formula & space group & theory & result \\
\hline
Ni$_4$PdPt & C2/m & r2SCAN & DOS at E$_F$ with SOC 1.20 per eV per atom \\
CaRhIrP$_2$ & C2/m & r2SCAN & E$_{form}$ -0.97 eV/atom \\
Mg$_8$NiIn$_2$ & Immm & r2SCAN & volume-normalized absorption cross section of a small nanosphere in water (400–700 nm) 8.9 μm²/μm³; volume-normalized absorption cross section of a small nanosphere in water (700–1350 nm) 3.5 μm²/μm³ \\
thortveitite-type calcium pyroarsenate & - & r2SCAN & EFG V$_{zz}$ (Ca) 2.30 ×10²¹ V/m²; η of the EFG at Ca 0.51; modulus of the calcium nuclear quadrupole coupling e²Qq/h 2.27 MHz; highest nuclear quadrupole resonance frequency of calcium 0.474 MHz; EFG V$_{zz}$ (As) 16.2 ×10²¹ V/m²; η of the EFG at As 0.06 \\
Cu3PSe4 & P-43m & r2SCAN & E$_{form}$ -0.17 eV/atom \\
SrGa3Al9O19 & P63/mmc & HSE06 & calculated bandgap 5.32 eV \\
Sr$_8$P$_5$Se & I-4 & r²SCAN+rVV10 & ⟨q$_{Bader}$⟩(Sr) 1.40 e; ⟨q$_{Bader}$⟩(P) -1.93 e; ⟨q$_{Bader}$⟩(Se) -1.52 e \\
Na$_2$TlSnBr$_6$ & R3 & r²SCAN+rVV10 & E$_{hull}$ 88 meV atom⁻¹; cohesion energy 2.86 eV/atom; density 4.38 g/cm^3; formation energy with SOC -1.140 eV/atom \\
MnNi$_5$Sb & P4/mmm & r2SCAN & modulus of the antimony nuclear quadrupole coupling e²Qq/h 119 MHz; highest nuclear quadrupole resonance frequency of antimony 35.7 MHz \\
YAgZn & P6$_3$/mmc & r2SCAN & unscreened Drude plasma frequency ħω_p 5.22 eV; energy of the lowest-lying plasmon 12.24 eV; plasmonic figure of merit −ε′/ε″ at 633 nm 1.3; solar absorptivity of the opaque material 31 %; visible light transmittance of a 10 nm film 46 %; hyperbolic window width 0.00 eV \\
ThSi2-type erbium disilicide & - & r2SCAN & volume 18.7 Å³/atom \\
Fe$_4$Al$_{11}$ & P-1 & r2SCAN & resistivity–mean free path product along the worst axis 52.6 ×10⁻¹⁶ Ω m²; transport spin polarization 100 % \\
YNiSn & P-62m & r2SCAN & lightness in the CIE L*a*b* color space 75; CIELAB red-green coordinate a* 8; b* 1; chroma in the CIE L*a*b* colour space 8 \\
Sc$_4$Pd$_2$CuZn & R-3m & r2SCAN & 3d-projected local density of states at the Fermi level per eV per scandium atom 0.72; 4d-projected local density of states at the Fermi level per eV per palladium atom 0.17; 3d-projected local density of states at the Fermi level per eV per copper atom 0.11; 3d-projected local density of states at the Fermi level per eV per zinc atom 0.013 \\
GaTeSe2 & P1 & HSE06 & calculated smallest direct gap 1.33 eV; calculated band gap including spin-orbit coupling 1.17 eV; calculated direct gap E$_g$,dir with spin-orbit coupling included 1.33 eV \\
Ba$_2$CeFeO$_6$ & Fm-3m & r²SCAN+U & Im ε$_{inter}$ at ħω = 0.5 eV 8.0; Im ε$_{inter}$ at ħω = 0.75 eV 1.6; Im ε$_{inter}$ at ħω = 1 eV 0.94; Im ε$_{inter}$ at ħω = 1.25 eV 1.1; Im ε$_{inter}$ at ħω = 1.5 eV 0.69; Im ε$_{inter}$ at ħω = 2 eV 0.54 \\